Formula	Symmetry	System	Method	Remark	Result	experiment
tetragonal BaIrSi3(110) surface	I4mm	-	PBE	-	surface energy 0.92 J/m²	-
monoclinic praseodymium pentaphosphide	P21/m	-	r²SCAN, with faces that a learned potential relaxed and DFT didn't	-	formation energy of a 5 nm particle, from slabs that a learned potential relaxed and DFT didn't -0.491 eV per atom	-
hexagonal ordered Hf0.5Ti0.5N	P63/mmc	-	r2SCAN	-	density 10.03 g/cm³; energy above competing phases 54 meV/atom; cohesive energy 7.03 eV/atom; states at Fermi level 0.26 per eV per atom	-
hexagonal Ba2Cu3TaO6	P63/mcm	-	r2SCAN	-	net magnetic moment 0.00 μB per atom	-
tetragonal LaPtP	I41md	-	r2SCAN	-	volume 21.2 Å³ per atom	-
Cd ZIF with 2-F linkers containing H at the 4,5-positions	-	-	our DFT code (PBE-D4)	-	refractive index 1.261; density 0.958 g/cm³	-
Li4AsCl	I41/a	-	HSE06	-	calculated band gap 2.76 eV	-
Y3Si5 on Si, 3/3 Sn in plane 1, doped to 2 × 10²⁰ cm⁻³	-	-	our DFT code (PBE)	-	electron barrier -0.0105 eV; work of separation 2.56 J/m²; Fermi level's depth in the slab's own bands 0.010 eV; log10 of the p-type contact resistivity -8.03 Ω cm²	-
B-doped diamond (C) with a dopant concentration of 10^19 cm⁻³, annealed at 600 °C after growth at 1100 °C and a hydrogen pressure of 10^−1 bar	-	-	VASP (PBEsol)	hydrogen from H2 or its compound with the anion, whichever gives it the lower chemical potential; an upper limit	log10 of the compensating charge per cm³ 12	-
TaMo (B2) with the Mo-richness parameter set to 0.15	-	-	VASP (PBEsol)	-	mean surface energy 2.90 J/m²; spread of the work function 464 meV; mean surface stress 1.72 N/m	-
TmNi4Au	F-43m	-	r2SCAN	4f moments left out; the magnetic order is undecided	largest atomic moment 0.41 μB; magnetisation 0.19 T; size of the spin polarisation at Fermi level 69 %; lead of parallel spins over the best other order 2 meV per magnetic atom	-
monoclinic BiZnO2Cl	P21/m	-	r²SCAN+D4	-	net magnetic moment 0.00 μB per atom	-
GeS	P-3m1	-	r²SCAN+D4	-	formation energy -0.20 eV per atom	GeS (orthorhombic, Pnma): formation enthalpy -69 kJ/mol
rhombohedral Li2Cu3Ge	R-3m	-	r2SCAN	-	net magnetic moment 0.00 μB per atom	-
cubic Zn4P6N12S	I-43m	-	HSE06	-	calculated least direct gap 5.98 eV	-
La-first Ca3Si5/Si interface with 3/3 Sn in plane 1 and a doping concentration of 3 × 10²⁰ cm⁻³	-	-	PBE	-	work of separation 2.33 J/m²	-
LaPd3S4	Pm-3n	-	r²SCAN+rVV10	-	calculated band gap 0.00 eV	-
W3MoC4	Imm2	-	r2SCAN	-	net magnetic moment 0.00 μB per atom	-
Ba2CuAs	R-3m	-	r2SCAN	-	formation energy -0.63 eV per atom	-
hexagonal IrAs	P63/mmc	-	PBE	-	density 13.11 g/cm³; cohesive energy 5.25 eV/atom; states at Fermi level 0.57 per eV per atom	-
monoclinic ZnBeAlF7	P21/m	ion: Zn, by: vacancy, directions: 1	r²SCAN (on a learned potential's structures, which DFT didn't relax again where its forces were small, with any size correction from that potential's own relaxations)	-	migration barrier for Zn by vacancies 0.13 eV	-
MoTe2, doped with 10^15.8 cm⁻³ Sb, grown at 800 °C with anion share 0	-	-	VASP (PBEsol)	in holes, at the solubility limit	log10 of the doping limit per cm³ 19.00	-
hexagonal scandium oxysulfide	P63/mmc	-	GW (G0W0@r²SCAN)	-	calculated band gap 3.87 eV	-
B2 thorium monotelluride	-	-	r2SCAN	-	density 10.36 g/cm³; energy above competing phases -72 meV/atom; cohesive energy 5.35 eV/atom; states at Fermi level 0.43 per eV per atom	density 10.61 g/cm³ (CsCl type, X-ray density)